Computed values

Compound & Symmetry & Theory & Result \\
\hline
CmZrO4 & R-3m & DFT (r2SCAN) & E_f -3.33 eV atom⁻¹ \\
nickel cobalt telluride NiCo₅Te₁₂ & #12 & r²SCAN+rVV10 & net magnetization 0.00 μB/atom \\
Ag₇SbSe₆ & #146 & hybrid DFT (HSE06) & calculated band gap 0.00 eV \\
C₄H₁₂CuN₈ & #2 & r²SCAN+rVV10 & nearest-neighbour bond length d(N–H) 1.02 Å; nearest-neighbour bond length d(C–H) 1.09 Å; closest N–N contact distance 1.16 Å; nearest-neighbour bond length d(Cu–N) 2.00 Å \\
yttrium palladium silicide YPd₂Si & #62 & DFT (r2SCAN) & real relative permittivity (n² − k²) at 633 nm 1.5; imaginary dielectric function ε2(633 nm) 23 \\
Y5AsSe4 & Immm & DFT (r2SCAN) & average volume of yttrium atoms by Bader partitioning 16.1 Å3; average volume of arsenic atoms by Bader partitioning 33.2 Å3; average volume of selenium atoms by Bader partitioning 31.7 Å3 \\
Ca2Pt3Sb & R-3m & DFT (r2SCAN) & E_f -0.97 eV atom⁻¹ \\
Sc-Mg-Rh-Ga compound ScMgRh₂Ga₂ & #164 & DFT (r2SCAN) & plasma energy ħω_p 4.11 eV; rms electron group velocity at EF 6.45 ×10⁵ m/s; ρλ 19.2 ×10⁻¹⁶ Ω m²; lowest free-carrier plasma energy 3.22 eV; largest principal plasma frequency 4.49 eV; resistivity scaling figure of merit ρλ for the best axis 16.3 ×10⁻¹⁶ Ω m² \\
strontium rhodium antimonide SrRh₄Sb₂ & #136 & DFT (r2SCAN) & volume per atom 19.0 A^3/atom \\
ordered AuIn₀.₅Ga₀.₅Te₂ & #82 & r²SCAN+rVV10 & real relative permittivity (n² − k²) at 633 nm 6.6; imaginary dielectric function ε2(633 nm) 10 \\
Sr-Pd-Al compound SrPdAl₃ & #107 & DFT (r2SCAN) & worst-axis resistivity scaling figure of merit ρ0 × λ 14.9 ×10⁻¹⁶ Ω m² \\
gadolinium ytterbium vanadium oxide GdYb₂VO₆ & #12 & hybrid DFT (HSE06) & calculated band gap 0.64 eV \\
Hf4In2CP & P-3m1 & DFT (r2SCAN) & reflectance (λ = 450 nm) 48 %; reflectance (λ = 550 nm) 50 %; reflectance (λ = 633 nm) 52 %; reflectance (λ = 650 nm) 52 % \\
Ca₄N₂Te & #63 & DFT (r2SCAN) & bulk modulus 61 GPa \\
Ti-Rh-Ga compound Ti₃Rh₄Ga & #51 & DFT (r2SCAN) & E_f -0.84 eV atom⁻¹ \\
IrCuAl2 & Cmme & DFT (r2SCAN) & interband ε2 at 3 eV 19; interband ε2 at 5 eV 11 \\